- gas-phase oxidative addition of H2S to Rh(Me-amd)(CO) to give RhH(Me-amd)(SH)(CO), Me-amd: N,N'-dimethylacetamidinate: ωB97X-D3(BJ) S···H separation in the product after cleavage of this bond 2.93 angstrom, Mayer bond order of the broken S-H bond in the product 0.03, length of the new rhodium–sulfur bond in the reaction product 2.28 angstrom, Mayer bond order of the product's new rhodium–sulfur bond 1.01, length of the new rhodium–hydrogen bond in the reaction product 1.49 angstrom, Mayer bond order of the product's new rhodium–hydrogen bond 0.94
- the gas-phase oxidative addition Ru(cymene) + H2S → RuH(cymene)(SH), cymene: p-cymene: ωB97X-D3(BJ) length of the sulfur–hydrogen bond that reacts in the second reactant 1.34 angstrom, second-reactant Mayer bond order for the S–H bond that undergoes reaction 0.99, Hirshfeld charge on S in the second reactant -0.13 e
- gas-phase oxidative addition of H2S to Ru(CO)3 to form RuH(SH)(CO)3: ωB97X-D3(BJ) S···H separation in the product after cleavage of this bond 3.28 angstrom, Mayer bond order of the broken S-H bond in the product 0.00, length of the new ruthenium–sulfur bond in the reaction product 2.31 angstrom, Mayer bond order of the product's new ruthenium–sulfur bond 1.01, length of the new ruthenium–hydrogen bond in the reaction product 1.55 angstrom, Mayer bond order of the product's new ruthenium–hydrogen bond 0.91
- transition state of the gas-phase oxidative addition Ir(MeCp) + H2S → IrH(MeCp)(SH), on the triplet potential energy surface: ωB97X-D3(BJ) S-H distance (breaking bond) 1.39 angstrom, Mayer bond order of the breaking S–H bond 0.83, Ir-S distance (forming bond) 2.32 angstrom, Mayer bond index for the forming Ir-S bond 0.75, Ir-H distance (forming bond) 2.16 angstrom, Mayer bond index for the forming Ir-H bond 0.15